DFT results

| compound | space group | theory | calculated VBM–CBM gap [eV] |
|---|---|---|---|
| BeGaInTe4 | I-4, No. 82 | HSE06 | 1.63 |
| Na2S2Sn | Pnma, No. 62 | HSE06 | 1.94 |
| Ba2I2Pt2Zn | I4/mmm, No. 139 | r²SCAN+rVV10 | 0.00 |
| NpO3 | P4/mmm, No. 123 | r2SCAN | 1.24 |
| I2O4Pb5 | C2/m, No. 12 | DD-r²SCANH with spin-orbit coupling | 2.66 |
| As4InP10Tl | Pnma, No. 62 | r2SCAN | 1.34 |
| CoO2Rb | R-3m, No. 166 | HSE06 | 3.89 |
| Ca3Cl2GeO4 | Pnma, No. 62 | DD-r²SCANH with spin-orbit coupling | 7.66 |